non-crystalline Ga-Zn oxide of metal composition Ga:Zn = 2:1, O atom (neighbours Ga at 1.86 Å (which has 4 O), Ga at 1.88 Å (4 O), Ga at 2.01 Å (4 O); 2.49 Å from the defect) at an O vacancy (charge +1; the missing O was bonded to 3 Ga; nearest metals Ga at 1.8 Å, Ga at 1.9 Å, Ga at 2.7 Å, Ga at 3.4 Å and Zn at 3.4 Å)
functional: HSE06 on r2SCAN geometries
remark: a learned potential made the glass; this form is never the stable one in HSE06
net s spin on the atom (in its PAW sphere): 0.007 electrons
net p spin on the atom (in its PAW sphere): 0.030 electrons

bare monoclinic ZrO2(-111), surface O atom (bonded to 2 Zr, and to Si of the adsorbate; 0.1 Å above the adsorbate-free surface's top heavy atom) beside reacted trisilylamine (split into SiH3 (on O) and H6NSi2 (on Zr)), coverage 0.75 per nm²
functional: r2SCAN on r2SCAN+rVV10 geometries
remark: other products may be lower
Bader charge of O (ground state): -1.52 e
Bader charge of O (with the core hole, counting its charge): -0.90 e

H interstitial near the interface between HfO₂/SiO₂ and Si₀.₇₅Ge₀.₂₅(001) strained to Si, interface 4: Si₀.₇₅Ge₀.₂₅(001)/SiO₂, lower Si₀.₇₅Ge₀.₂₅ face, 6.6 Å into Si₀.₇₅Ge₀.₂₅, coordination: 2 Si (q = +1), 1 Si (q = -1)
functional: DFT-HSE06
remark: one site in one model; this method missed its lab check
effective correlation energy U (charge 0): -0.38 eV

cubic La2O3 (space group Ia-3), Bi on La's site, on the 8a site with 6 O neighbours at a mean 2.45 Å
functional: r2SCAN with HSE06 band edges
remark: such peaks were too low in GaN
emission peak if radiative (electron capture at charge +2): 2.06 eV